Q: What does transition-state theory on optB88-vdW//r2SCAN+rVV10 (no better than guessing on published processes) give for the initial uptake of dicarbonyl(methylcyclopentadienyl)(nitrosyl)molybdenum after the inhibitor acetylacetone (enol) (100 Pa; a layer with a one-molecule gap in each cell wherever it stays) on bare TiN(100) vs. amorphous SiO2 (4.1 OH nm⁻²) (precursor at 10 Pa) (remark: r2SCAN+rVV10 missed its lab check on sticking probabilities; first steps on ideal surfaces, not a film's selectivity; one patch of a glass that a learned potential made; the limits are for a further step that takes 1 s or no time; the slab has a lower form; this approach missed its lab check on selectivity; uptake on TiN(100) is rough)?
A: The lower end of the estimated range of log10 of the TiN(100) versus SiO2 uptake-rate ratio at 150 °C is -7.6 and the upper bound of the log10 uptake-rate ratio of TiN(100) to SiO2 at 150 °C is 3.4.